Calculated properties

dissociation of adsorbed ScI₃ into adsorbed ScI₂ and I on Al/Sc-terminated Al₃Sc(111) with 10.3 preadsorbed H atoms per nm², in-plane cell area 1.16 nm² by rev-vdW-DF2 (remark: the barrier may be too high, as the path starts above the reactants' lowest state; the saddle has no imaginary mode on a rigid slab) → transition-state Sc–I bond length for the bond being broken 4.06 Å, net Bader charge of the adsorbate at the transition state -0.26 e, ZPE(TS) − ZPE(reactant state) 0.00 eV